Relaxed structures from a DFT study of the reaction Bi (adatom) + Si (top layer) → Bi (top layer) + Si (adatom) (incorporation of an adatom) on clean Si(001)-2×1, strained by −3.0% in its plane

They can include metastable forms and reference structures, such as a clean host or a free molecule. Learned potentials proposed many of the starting structures, and made any amorphous part.

A slab (BiH32Si112, net moment 1 μB), relaxed in r2SCAN+rVV10 with the first 64 atoms held:
145
Lattice="14.9135 0 0 0 14.9135 0 0 0 25" pbc="T T F"
H 1.864 0.753 6
H 5.593 0.753 6
H 9.321 0.753 6
H 13.049 0.753 6
H 1.864 2.975 6
H 5.593 2.975 6
H 9.321 2.975 6
H 13.049 2.975 6
H 1.864 4.482 6
H 5.593 4.482 6
H 9.321 4.482 6
H 13.049 4.482 6
H 1.864 6.704 6
H 5.593 6.704 6
H 9.321 6.704 6
H 13.049 6.704 6
H 1.864 8.21 6
H 5.593 8.21 6
H 9.321 8.21 6
H 13.049 8.21 6
H 1.864 10.432 6
H 5.593 10.432 6
H 9.321 10.432 6
H 13.049 10.432 6
H 1.864 11.938 6
H 5.593 11.938 6
H 9.321 11.938 6
H 13.049 11.938 6
H 1.864 14.16 6
H 5.593 14.16 6
H 9.321 14.16 6
H 13.049 14.16 6
Si 1.864 1.864 6.993
Si 5.593 1.864 6.993
Si 9.321 1.864 6.993
Si 13.049 1.864 6.993
Si 1.864 5.593 6.993
Si 5.593 5.593 6.993
Si 9.321 5.593 6.993
Si 13.049 5.593 6.993
Si 1.864 9.321 6.993
Si 5.593 9.321 6.993
Si 9.321 9.321 6.993
Si 13.049 9.321 6.993
Si 1.864 13.049 6.993
Si 5.593 13.049 6.993
Si 9.321 13.049 6.993
Si 13.049 13.049 6.993
Si 0 1.864 8.38
Si 3.728 1.864 8.38
Si 7.457 1.864 8.38
Si 11.185 1.864 8.38
Si 0 5.593 8.38
Si 3.728 5.593 8.38
Si 7.457 5.593 8.38
Si 11.185 5.593 8.38
Si 0 9.321 8.38
Si 3.728 9.321 8.38
Si 7.457 9.321 8.38
Si 11.185 9.321 8.38
Si 0 13.049 8.38
Si 3.728 13.049 8.38
Si 7.457 13.049 8.38
Si 11.185 13.049 8.38
Si 3.75 0.001 9.763
Si 7.398 0 9.769
Si 11.209 0.002 9.759
Si 14.858 0.001 9.766
Si 3.79 3.729 9.77
Si 7.439 3.731 9.768
Si 11.243 3.729 9.773
Si 14.891 3.728 9.769
Si 3.749 7.456 9.764
Si 7.397 7.455 9.77
Si 11.205 7.454 9.761
Si 14.856 7.454 9.766
Si 3.792 11.185 9.773
Si 7.434 11.186 9.768
Si 11.234 11.185 9.774
Si 14.892 11.185 9.768
Si 1.845 0 11.062
Si 9.308 0 11.056
Si 1.885 3.728 11.064
Si 9.342 3.738 11.076
Si 1.844 7.458 11.063
Si 9.304 7.459 11.061
Si 1.886 11.184 11.065
Si 9.334 11.192 11.077
Si 5.563 0.002 11.242
Si 13.025 0.006 11.234
Si 5.622 3.731 11.247
Si 13.023 7.445 11.236
Si 5.562 7.458 11.243
Si 13.069 11.183 11.244
Si 13.074 3.725 11.253
Si 5.621 11.187 11.256
Si 1.861 1.863 12.427
Si 9.312 1.861 12.42
Si 1.862 5.593 12.425
Si 9.312 5.604 12.444
Si 1.863 9.32 12.429
Si 9.282 9.319 12.421
Si 1.867 13.05 12.426
Si 9.29 13.063 12.431
Si 5.59 1.865 12.674
Si 13.044 1.857 12.682
Si 5.592 5.596 12.677
Si 13.043 5.591 12.684
Si 5.595 9.312 12.681
Si 13.066 9.306 12.661
Si 5.598 13.063 12.68
Si 13.067 13.057 12.661
Si 11.095 9.311 13.924
Si 11.107 13.022 13.944
Si 0.086 1.74 13.98
Si 7.541 1.752 13.976
Si 3.639 1.984 13.976
Si 11.083 1.968 13.974
Si 3.638 5.479 13.976
Si 11.094 5.452 14
Si 0.087 5.707 13.977
Si 7.532 5.721 14
Si 0.088 9.193 13.982
Si 7.55 9.213 13.973
Si 3.642 9.441 13.978
Si 3.644 12.934 13.975
Si 0.092 13.168 13.976
Si 7.551 13.168 13.975
Si 2.738 0.001 14.719
Si 10.123 0.025 14.741
Si 0.989 3.724 14.719
Si 8.44 3.736 14.72
Si 10.124 7.392 14.746
Si 2.737 7.461 14.722
Si 0.985 11.181 14.719
Si 8.057 11.191 15.083
Si 10.432 11.165 15.147
Si 7.927 0.002 15.532
Si 3.191 3.731 15.511
Si 10.642 3.704 15.517
Si 0.534 7.449 15.519
Si 7.929 7.476 15.538
Si 3.188 11.188 15.511
Si 0.536 14.91 15.518
Bi 9.19 11.193 17.499

A slab (BiH32Si112, net moment 1 μB), relaxed in r2SCAN+rVV10 with the first 64 atoms held:
145
Lattice="14.9135 0 0 0 14.9135 0 0 0 25" pbc="T T F"
H 1.864 0.753 6
H 5.593 0.753 6
H 9.321 0.753 6
H 13.049 0.753 6
H 1.864 2.975 6
H 5.593 2.975 6
H 9.321 2.975 6
H 13.049 2.975 6
H 1.864 4.482 6
H 5.593 4.482 6
H 9.321 4.482 6
H 13.049 4.482 6
H 1.864 6.704 6
H 5.593 6.704 6
H 9.321 6.704 6
H 13.049 6.704 6
H 1.864 8.21 6
H 5.593 8.21 6
H 9.321 8.21 6
H 13.049 8.21 6
H 1.864 10.432 6
H 5.593 10.432 6
H 9.321 10.432 6
H 13.049 10.432 6
H 1.864 11.938 6
H 5.593 11.938 6
H 9.321 11.938 6
H 13.049 11.938 6
H 1.864 14.16 6
H 5.593 14.16 6
H 9.321 14.16 6
H 13.049 14.16 6
Si 1.864 1.864 6.993
Si 5.593 1.864 6.993
Si 9.321 1.864 6.993
Si 13.049 1.864 6.993
Si 1.864 5.593 6.993
Si 5.593 5.593 6.993
Si 9.321 5.593 6.993
Si 13.049 5.593 6.993
Si 1.864 9.321 6.993
Si 5.593 9.321 6.993
Si 9.321 9.321 6.993
Si 13.049 9.321 6.993
Si 1.864 13.049 6.993
Si 5.593 13.049 6.993
Si 9.321 13.049 6.993
Si 13.049 13.049 6.993
Si 0 1.864 8.38
Si 3.728 1.864 8.38
Si 7.457 1.864 8.38
Si 11.185 1.864 8.38
Si 0 5.593 8.38
Si 3.728 5.593 8.38
Si 7.457 5.593 8.38
Si 11.185 5.593 8.38
Si 0 9.321 8.38
Si 3.728 9.321 8.38
Si 7.457 9.321 8.38
Si 11.185 9.321 8.38
Si 0 13.049 8.38
Si 3.728 13.049 8.38
Si 7.457 13.049 8.38
Si 11.185 13.049 8.38
Si 3.751 0.001 9.764
Si 11.203 -0.001 9.767
Si 14.851 0.001 9.77
Si 3.786 3.727 9.768
Si 7.444 3.73 9.775
Si 11.238 3.73 9.777
Si 14.881 3.732 9.776
Si 14.868 7.448 9.752
Si 3.748 7.454 9.76
Si 7.395 7.458 9.774
Si 11.201 7.456 9.759
Si 3.79 11.187 9.767
Si 7.431 11.185 9.771
Si 11.228 11.185 9.768
Si 14.908 11.194 9.75
Si 7.408 14.909 9.781
Si 1.844 0.003 11.06
Si 1.882 3.731 11.064
Si 9.346 3.74 11.092
Si 9.305 7.436 11.074
Si 1.845 7.453 11.058
Si 1.887 11.188 11.064
Si 9.334 11.176 11.09
Si 9.314 14.897 11.089
Si 5.564 0.001 11.245
Si 13.016 0.013 11.246
Si 5.617 3.726 11.242
Si 5.554 7.449 11.242
Si 13.038 7.423 11.203
Si 13.084 11.218 11.199
Si 13.061 3.744 11.267
Si 5.612 11.185 11.25
Si 1.861 1.865 12.425
Si 9.32 1.86 12.437
Si 1.859 5.595 12.43
Si 1.844 9.318 12.416
Si 9.171 9.299 12.425
Si 1.864 13.055 12.425
Si 9.336 5.599 12.471
Si 13.104 9.322 12.544
Si 9.306 13.029 12.465
Si 5.594 1.865 12.677
Si 13.038 1.871 12.688
Si 5.59 5.584 12.671
Si 13.015 5.612 12.711
Si 5.559 9.312 12.666
Si 5.587 13.056 12.677
Si 13.06 13.054 12.668
Si 11.122 9.334 13.743
Si 0.085 1.752 13.975
Si 7.544 1.758 13.983
Si 3.639 1.979 13.975
Si 11.089 2.008 14
Si 3.639 5.473 13.979
Si 0.075 5.717 13.974
Si 7.531 5.719 13.978
Si 0.056 9.205 13.955
Si 7.473 9.183 14.003
Si 3.612 9.432 13.964
Si 3.635 12.928 13.979
Si 11.123 13.011 13.998
Si 7.536 13.147 13.981
Si 0.088 13.182 13.973
Si 11.068 5.574 14.053
Si 0.985 3.737 14.721
Si 8.439 3.744 14.728
Si 2.719 7.45 14.718
Si 0.962 11.185 14.704
Si 2.734 14.912 14.722
Si 10.144 0.05 14.761
Si 10.228 7.517 15.08
Si 10.365 11.12 15.146
Si 8.016 11.164 15.076
Si 0.53 0.009 15.517
Si 7.941 0 15.509
Si 3.187 3.726 15.51
Si 10.637 3.76 15.518
Si 7.89 7.449 15.543
Si 0.502 7.468 15.504
Si 3.163 11.174 15.504
Bi 11.831 9.25 16.384

A slab (BiH32Si112, net moment 1 μB), relaxed in r2SCAN+rVV10 with the first 64 atoms held:
145
Lattice="14.9135 0 0 0 14.9135 0 0 0 25" pbc="T T F"
H 1.864 0.753 6
H 5.593 0.753 6
H 9.321 0.753 6
H 13.049 0.753 6
H 1.864 2.975 6
H 5.593 2.975 6
H 9.321 2.975 6
H 13.049 2.975 6
H 1.864 4.482 6
H 5.593 4.482 6
H 9.321 4.482 6
H 13.049 4.482 6
H 1.864 6.704 6
H 5.593 6.704 6
H 9.321 6.704 6
H 13.049 6.704 6
H 1.864 8.21 6
H 5.593 8.21 6
H 9.321 8.21 6
H 13.049 8.21 6
H 1.864 10.432 6
H 5.593 10.432 6
H 9.321 10.432 6
H 13.049 10.432 6
H 1.864 11.938 6
H 5.593 11.938 6
H 9.321 11.938 6
H 13.049 11.938 6
H 1.864 14.16 6
H 5.593 14.16 6
H 9.321 14.16 6
H 13.049 14.16 6
Si 1.864 1.864 6.993
Si 5.593 1.864 6.993
Si 9.321 1.864 6.993
Si 13.049 1.864 6.993
Si 1.864 5.593 6.993
Si 5.593 5.593 6.993
Si 9.321 5.593 6.993
Si 13.049 5.593 6.993
Si 1.864 9.321 6.993
Si 5.593 9.321 6.993
Si 9.321 9.321 6.993
Si 13.049 9.321 6.993
Si 1.864 13.049 6.993
Si 5.593 13.049 6.993
Si 9.321 13.049 6.993
Si 13.049 13.049 6.993
Si 0 1.864 8.38
Si 3.728 1.864 8.38
Si 7.457 1.864 8.38
Si 11.185 1.864 8.38
Si 0 5.593 8.38
Si 3.728 5.593 8.38
Si 7.457 5.593 8.38
Si 11.185 5.593 8.38
Si 0 9.321 8.38
Si 3.728 9.321 8.38
Si 7.457 9.321 8.38
Si 11.185 9.321 8.38
Si 0 13.049 8.38
Si 3.728 13.049 8.38
Si 7.457 13.049 8.38
Si 11.185 13.049 8.38
Si 3.746 0.001 9.767
Si 7.395 -0.001 9.77
Si 11.207 -0.001 9.763
Si 14.865 0.005 9.781
Si 3.771 3.729 9.768
Si 7.451 3.72 9.751
Si 11.246 3.727 9.767
Si 14.887 3.729 9.771
Si 3.745 7.458 9.759
Si 7.411 7.466 9.752
Si 11.205 7.459 9.76
Si 14.851 7.456 9.774
Si 3.781 11.184 9.777
Si 7.425 11.182 9.777
Si 11.243 11.186 9.768
Si 14.902 11.183 9.775
Si 1.857 0.016 11.089
Si 1.877 3.737 11.089
Si 9.343 3.725 11.064
Si 1.849 7.477 11.075
Si 9.301 7.46 11.058
Si 1.89 11.174 11.093
Si 9.339 11.182 11.064
Si 9.301 14.909 11.06
Si 13.02 -0.001 11.245
Si 5.627 3.697 11.199
Si 5.581 7.492 11.203
Si 13.011 7.464 11.242
Si 13.074 11.187 11.242
Si 5.56 14.901 11.246
Si 13.068 3.728 11.251
Si 5.604 11.17 11.267
Si 9.321 1.858 12.424
Si 1.713 5.614 12.424
Si 9.3 5.595 12.416
Si 9.316 9.317 12.431
Si 9.318 13.047 12.425
Si 1.864 13.054 12.439
Si 1.848 1.885 12.464
Si 5.646 5.592 12.543
Si 1.88 9.314 12.471
Si 5.604 1.859 12.668
Si 13.044 1.858 12.678
Si 13.015 5.601 12.665
Si 5.559 9.302 12.712
Si 13.047 9.329 12.672
Si 5.581 13.043 12.688
Si 13.051 13.049 12.676
Si 3.663 5.585 13.742
Si 7.545 1.729 13.973
Si 0.079 1.767 13.981
Si 3.666 1.905 13.995
Si 11.091 1.988 13.979
Si 11.068 5.485 13.963
Si 0.016 5.728 14.004
Si 7.511 5.705 13.955
Si 0.075 9.193 13.978
Si 7.533 9.195 13.973
Si 11.096 9.444 13.981
Si 3.634 12.908 14.001
Si 11.096 12.938 13.974
Si 0.087 13.154 13.983
Si 7.541 13.159 13.975
Si 3.612 9.34 14.054
Si 10.191 0.004 14.722
Si 8.419 3.726 14.703
Si 10.175 7.467 14.718
Si 0.982 11.168 14.727
Si 8.441 11.175 14.721
Si 2.688 14.866 14.761
Si 0.558 3.749 15.079
Si 2.908 3.796 15.143
Si 2.771 7.397 15.082
Si 0.485 0 15.509
Si 10.62 3.742 15.503
Si 7.958 7.443 15.502
Si 0.433 7.463 15.543
Si 3.181 11.155 15.517
Si 10.644 11.191 15.51
Si 7.986 14.902 15.518
Bi 4.375 5.664 16.383

A slab (BiH32Si112, net moment 1 μB), relaxed in r2SCAN+rVV10 with the first 64 atoms held:
145
Lattice="14.9135 0 0 0 14.9135 0 0 0 25" pbc="T T F"
H 1.864 0.753 6
H 5.593 0.753 6
H 9.321 0.753 6
H 13.049 0.753 6
H 1.864 2.975 6
H 5.593 2.975 6
H 9.321 2.975 6
H 13.049 2.975 6
H 1.864 4.482 6
H 5.593 4.482 6
H 9.321 4.482 6
H 13.049 4.482 6
H 1.864 6.704 6
H 5.593 6.704 6
H 9.321 6.704 6
H 13.049 6.704 6
H 1.864 8.21 6
H 5.593 8.21 6
H 9.321 8.21 6
H 13.049 8.21 6
H 1.864 10.432 6
H 5.593 10.432 6
H 9.321 10.432 6
H 13.049 10.432 6
H 1.864 11.938 6
H 5.593 11.938 6
H 9.321 11.938 6
H 13.049 11.938 6
H 1.864 14.16 6
H 5.593 14.16 6
H 9.321 14.16 6
H 13.049 14.16 6
Si 1.864 1.864 6.993
Si 5.593 1.864 6.993
Si 9.321 1.864 6.993
Si 13.049 1.864 6.993
Si 1.864 5.593 6.993
Si 5.593 5.593 6.993
Si 9.321 5.593 6.993
Si 13.049 5.593 6.993
Si 1.864 9.321 6.993
Si 5.593 9.321 6.993
Si 9.321 9.321 6.993
Si 13.049 9.321 6.993
Si 1.864 13.049 6.993
Si 5.593 13.049 6.993
Si 9.321 13.049 6.993
Si 13.049 13.049 6.993
Si 0 1.864 8.38
Si 3.728 1.864 8.38
Si 7.457 1.864 8.38
Si 11.185 1.864 8.38
Si 0 5.593 8.38
Si 3.728 5.593 8.38
Si 7.457 5.593 8.38
Si 11.185 5.593 8.38
Si 0 9.321 8.38
Si 3.728 9.321 8.38
Si 7.457 9.321 8.38
Si 11.185 9.321 8.38
Si 0 13.049 8.38
Si 3.728 13.049 8.38
Si 7.457 13.049 8.38
Si 11.185 13.049 8.38
Si 3.79 0 9.77
Si 7.44 -0.001 9.769
Si 11.243 -0.001 9.773
Si 14.891 0 9.769
Si 3.749 3.727 9.764
Si 7.398 3.728 9.769
Si 11.207 3.726 9.76
Si 14.857 3.727 9.766
Si 3.793 7.456 9.772
Si 7.434 7.456 9.768
Si 11.235 7.456 9.773
Si 14.893 7.457 9.768
Si 3.748 11.186 9.763
Si 7.396 11.187 9.768
Si 11.207 11.188 9.76
Si 14.857 11.188 9.766
Si 1.885 0.001 11.063
Si 1.844 3.728 11.063
Si 9.306 3.728 11.059
Si 1.887 7.457 11.065
Si 9.334 7.453 11.075
Si 1.844 11.185 11.063
Si 9.305 11.184 11.056
Si 9.342 14.909 11.075
Si 5.623 0 11.247
Si 5.563 3.728 11.243
Si 13.024 3.721 11.236
Si 13.07 7.457 11.244
Si 5.562 11.187 11.242
Si 13.024 11.196 11.235
Si 13.074 0.001 11.253
Si 5.621 7.457 11.256
Si 1.861 1.865 12.427
Si 9.313 1.868 12.428
Si 1.864 5.591 12.428
Si 9.288 5.583 12.428
Si 1.864 9.322 12.428
Si 9.285 9.328 12.42
Si 1.862 13.049 12.426
Si 9.311 13.038 12.436
Si 5.591 1.865 12.674
Si 13.043 1.869 12.682
Si 5.596 5.582 12.681
Si 13.066 5.583 12.663
Si 5.596 9.333 12.679
Si 13.065 9.333 12.659
Si 5.591 13.048 12.677
Si 13.043 13.048 12.683
Si 11.102 5.609 13.94
Si 11.098 9.317 13.928
Si 3.638 1.749 13.976
Si 11.087 1.75 13.984
Si 0.085 1.983 13.979
Si 7.537 1.98 13.984
Si 0.09 5.469 13.98
Si 7.551 5.479 13.976
Si 3.643 5.713 13.977
Si 3.644 9.206 13.975
Si 0.089 9.443 13.978
Si 7.551 9.431 13.97
Si 0.086 12.929 13.979
Si 7.534 12.923 13.994
Si 3.638 13.17 13.977
Si 11.09 13.178 13.99
Si 0.989 -0.001 14.72
Si 2.737 3.733 14.721
Si 10.122 3.691 14.744
Si 0.986 7.456 14.718
Si 2.739 11.187 14.72
Si 10.126 11.237 14.744
Si 8.439 14.909 14.72
Si 8.058 7.456 15.08
Si 10.434 7.466 15.151
Si 3.191 0.003 15.513
Si 10.641 0.008 15.516
Si 0.534 3.725 15.519
Si 7.926 3.733 15.534
Si 3.189 7.46 15.51
Si 0.538 11.186 15.517
Si 7.931 11.168 15.537
Bi 9.186 7.495 17.5

A slab (BiH32Si112, net moment 1 μB), relaxed in r2SCAN+rVV10 with the first 64 atoms held:
145
Lattice="14.9135 0 0 0 14.9135 0 0 0 25" pbc="T T F"
H 1.864 0.753 6
H 5.593 0.753 6
H 9.321 0.753 6
H 13.049 0.753 6
H 1.864 2.975 6
H 5.593 2.975 6
H 9.321 2.975 6
H 13.049 2.975 6
H 1.864 4.482 6
H 5.593 4.482 6
H 9.321 4.482 6
H 13.049 4.482 6
H 1.864 6.704 6
H 5.593 6.704 6
H 9.321 6.704 6
H 13.049 6.704 6
H 1.864 8.21 6
H 5.593 8.21 6
H 9.321 8.21 6
H 13.049 8.21 6
H 1.864 10.432 6
H 5.593 10.432 6
H 9.321 10.432 6
H 13.049 10.432 6
H 1.864 11.938 6
H 5.593 11.938 6
H 9.321 11.938 6
H 13.049 11.938 6
H 1.864 14.16 6
H 5.593 14.16 6
H 9.321 14.16 6
H 13.049 14.16 6
Si 1.864 1.864 6.993
Si 5.593 1.864 6.993
Si 9.321 1.864 6.993
Si 13.049 1.864 6.993
Si 1.864 5.593 6.993
Si 5.593 5.593 6.993
Si 9.321 5.593 6.993
Si 13.049 5.593 6.993
Si 1.864 9.321 6.993
Si 5.593 9.321 6.993
Si 9.321 9.321 6.993
Si 13.049 9.321 6.993
Si 1.864 13.049 6.993
Si 5.593 13.049 6.993
Si 9.321 13.049 6.993
Si 13.049 13.049 6.993
Si 0 1.864 8.38
Si 3.728 1.864 8.38
Si 7.457 1.864 8.38
Si 11.185 1.864 8.38
Si 0 5.593 8.38
Si 3.728 5.593 8.38
Si 7.457 5.593 8.38
Si 11.185 5.593 8.38
Si 0 9.321 8.38
Si 3.728 9.321 8.38
Si 7.457 9.321 8.38
Si 11.185 9.321 8.38
Si 0 13.049 8.38
Si 3.728 13.049 8.38
Si 7.457 13.049 8.38
Si 11.185 13.049 8.38
Si 7.457 0.003 9.784
Si 11.236 0.003 9.786
Si 14.873 0.007 9.781
Si 3.74 3.724 9.756
Si 7.392 3.724 9.765
Si 11.214 3.723 9.755
Si 14.867 3.718 9.754
Si 3.785 7.462 9.766
Si 7.42 7.464 9.757
Si 11.23 7.459 9.771
Si 14.898 7.463 9.759
Si 3.768 11.179 9.774
Si 7.407 11.183 9.78
Si 11.2 11.185 9.771
Si 14.867 11.191 9.762
Si 3.78 14.908 9.762
Si 9.307 3.696 11.041
Si 1.877 0.004 11.062
Si 9.356 0.025 11.126
Si 1.842 3.723 11.064
Si 1.885 7.46 11.064
Si 9.317 7.48 11.058
Si 1.855 11.184 11.06
Si 9.304 11.181 11.094
Si 5.549 3.704 11.225
Si 13.043 3.696 11.212
Si 5.61 7.461 11.242
Si 13.077 7.477 11.223
Si 13.033 11.224 11.226
Si 5.613 14.881 11.226
Si 13.053 0.037 11.285
Si 5.584 11.153 11.273
Si 9.261 5.581 12.338
Si 1.845 1.863 12.435
Si 1.863 5.592 12.419
Si 1.885 9.324 12.431
Si 1.865 13.049 12.417
Si 9.329 1.908 12.499
Si 9.303 9.307 12.465
Si 9.322 13.047 12.466
Si 5.557 1.825 12.637
Si 5.566 5.577 12.627
Si 13.107 5.572 12.579
Si 13.103 9.361 12.634
Si 12.995 1.907 12.748
Si 5.632 9.289 12.731
Si 5.598 13.029 12.683
Si 13.043 13.07 12.692
Si 11.112 5.626 13.73
Si 7.483 1.919 13.942
Si 7.512 5.393 13.873
Si 11.156 9.418 13.916
Si 3.632 1.722 13.976
Si 0.071 2.001 13.994
Si 0.085 5.478 13.963
Si 3.64 5.692 13.96
Si 3.654 9.182 13.996
Si 0.106 9.465 13.979
Si 0.095 12.946 13.97
Si 7.535 12.888 14.013
Si 3.637 13.15 13.968
Si 11.107 13.256 14.025
Si 11.04 1.946 14.118
Si 7.597 9.337 14.07
Si 0.987 0.018 14.722
Si 2.742 3.711 14.713
Si 0.98 7.464 14.705
Si 2.743 11.167 14.724
Si 8.417 14.886 14.732
Si 10.156 11.309 14.779
Si 8.263 7.27 15.008
Si 10.646 7.455 15.021
Si 10.16 3.953 15.076
Si 10.609 0.09 15.528
Si 0.541 3.747 15.518
Si 7.799 3.699 15.455
Si 3.179 7.427 15.509
Si 0.539 11.205 15.52
Si 3.19 14.894 15.512
Si 7.964 11.148 15.562
Bi 9.69 6.012 17.068

A slab (BiH32Si112, net moment 1 μB), relaxed in r2SCAN+rVV10 with the first 64 atoms held:
145
Lattice="14.9135 0 0 0 14.9135 0 0 0 25" pbc="T T F"
H 1.864 0.753 6
H 5.593 0.753 6
H 9.321 0.753 6
H 13.049 0.753 6
H 1.864 2.975 6
H 5.593 2.975 6
H 9.321 2.975 6
H 13.049 2.975 6
H 1.864 4.482 6
H 5.593 4.482 6
H 9.321 4.482 6
H 13.049 4.482 6
H 1.864 6.704 6
H 5.593 6.704 6
H 9.321 6.704 6
H 13.049 6.704 6
H 1.864 8.21 6
H 5.593 8.21 6
H 9.321 8.21 6
H 13.049 8.21 6
H 1.864 10.432 6
H 5.593 10.432 6
H 9.321 10.432 6
H 13.049 10.432 6
H 1.864 11.938 6
H 5.593 11.938 6
H 9.321 11.938 6
H 13.049 11.938 6
H 1.864 14.16 6
H 5.593 14.16 6
H 9.321 14.16 6
H 13.049 14.16 6
Si 1.864 1.864 6.993
Si 5.593 1.864 6.993
Si 9.321 1.864 6.993
Si 13.049 1.864 6.993
Si 1.864 5.593 6.993
Si 5.593 5.593 6.993
Si 9.321 5.593 6.993
Si 13.049 5.593 6.993
Si 1.864 9.321 6.993
Si 5.593 9.321 6.993
Si 9.321 9.321 6.993
Si 13.049 9.321 6.993
Si 1.864 13.049 6.993
Si 5.593 13.049 6.993
Si 9.321 13.049 6.993
Si 13.049 13.049 6.993
Si 0 1.864 8.38
Si 3.728 1.864 8.38
Si 7.457 1.864 8.38
Si 11.185 1.864 8.38
Si 0 5.593 8.38
Si 3.728 5.593 8.38
Si 7.457 5.593 8.38
Si 11.185 5.593 8.38
Si 0 9.321 8.38
Si 3.728 9.321 8.38
Si 7.457 9.321 8.38
Si 11.185 9.321 8.38
Si 0 13.049 8.38
Si 3.728 13.049 8.38
Si 7.457 13.049 8.38
Si 11.185 13.049 8.38
Si 3.744 0 9.77
Si 7.398 0 9.769
Si 11.205 0 9.773
Si 14.851 0 9.773
Si 3.766 3.723 9.759
Si 7.451 3.723 9.753
Si 11.251 3.731 9.781
Si 14.877 3.731 9.777
Si 3.749 7.457 9.757
Si 7.408 7.457 9.759
Si 11.227 7.457 9.765
Si 14.849 7.457 9.772
Si 3.766 11.19 9.76
Si 7.451 11.19 9.754
Si 11.25 11.182 9.783
Si 14.878 11.181 9.779
Si 9.318 7.458 11.043
Si 1.838 0.001 11.073
Si 9.296 0 11.071
Si 1.869 3.731 11.072
Si 9.345 3.731 11.072
Si 1.842 7.459 11.054
Si 1.87 11.18 11.076
Si 9.344 11.182 11.076
Si 5.566 0.001 11.242
Si 5.618 3.689 11.187
Si 5.575 7.458 11.215
Si 5.618 11.224 11.189
Si 13.024 -0.001 11.259
Si 13.073 3.754 11.291
Si 13.032 7.456 11.275
Si 13.072 11.158 11.293
Si 1.866 1.867 12.438
Si 9.324 1.866 12.436
Si 1.889 5.606 12.417
Si 9.371 5.609 12.409
Si 1.893 9.307 12.426
Si 9.369 9.304 12.414
Si 1.866 13.047 12.436
Si 9.325 13.049 12.438
Si 5.579 5.546 12.576
Si 5.578 9.369 12.579
Si 5.601 1.863 12.667
Si 13.056 1.867 12.697
Si 13.056 13.045 12.696
Si 5.601 13.052 12.666
Si 13.031 5.626 12.756
Si 13.03 9.284 12.758
Si 7.519 5.614 13.841
Si 7.517 9.304 13.847
Si 3.667 5.491 13.894
Si 3.672 9.428 13.905
Si 0.098 1.745 14.004
Si 7.542 1.742 13.985
Si 3.657 1.983 13.975
Si 11.096 1.977 13.993
Si 11.033 5.558 14.047
Si 0.14 5.673 14.003
Si 0.139 9.234 14.008
Si 11.032 9.353 14.049
Si 3.657 12.937 13.973
Si 11.098 12.936 13.994
Si 0.098 13.164 14.002
Si 7.542 13.176 13.985
Si 2.756 0.003 14.726
Si 10.185 0 14.732
Si 1.069 3.699 14.736
Si 8.473 3.706 14.728
Si 1.068 11.21 14.736
Si 8.472 11.213 14.731
Si 3.513 7.456 15.115
Si 7.84 7.458 15.214
Si 10.312 7.454 15.245
Si 1.034 7.451 15.269
Si 7.98 0.002 15.522
Si 10.662 3.736 15.515
Si 3.28 3.764 15.477
Si 3.279 11.161 15.481
Si 10.662 11.177 15.514
Si 0.558 14.911 15.526
Bi 5.629 7.327 16.954
